Q: What does PBEsol on rescaled r2SCAN geometries give for N at a vacancy trap on the O sublattice of iridium oxide (space group P42/mnm, No. 136) (remark: not checked against measurements)?
A: The base-10 logarithm of the number of vacancies per host atom needed to bind half of the nitrogen atoms at 100 °C is -73.5, the base-10 logarithm of the number of vacancies per host atom needed to bind half of the nitrogen atoms at 400 °C is -40.7 and the base-10 logarithm of the number of vacancies per host atom needed to bind half of the nitrogen atoms at 800 °C is -25.5.